Simulation summary

## CLu3O2 [C2/c], (131) surface plane
r²SCAN results
E_vac − EF: 2.67 eV

## pyrochlore Cd2O7Ru2
r²SCAN results
net magnetic moment μ: 0.00 Bohr magnetons per atom